DFT results

Within r2SCAN+rVV10, SrHS(OH) in P21/m is found to have a total magnetic moment per atom of 0.00 μB/atom. CuMoCl4 in R-3, rhombohedral was studied in r2SCAN+rVV10 (remark: the magnetic order is undecided), where its total magnetic moment per atom equals 0.00 μB/atom.